DFT results

When Cu in place of Si at the coincident-lattice interface between the Si-terminated (111) face of CoSi₂ and the N-terminated (000-1) face of wurtzite AlN (1 solute per 1.10 nm², 9:13 surface unit cell match, twist angle 13.9°, AlN strain 0.7% and 0.7%) is calculated with r²SCAN (remark: this method missed its lab check; an idealized interface, with no sites tried inside the AlN; the conductor would break within itself first), the Rice-Wang change in work of separation per solute atom, solute on the CoSi₂ fracture surface (negative if embrittling) is 0.96 eV and the ΔW_sep/A, solute on the CoSi₂ fracture surface is 0.14 J m-2.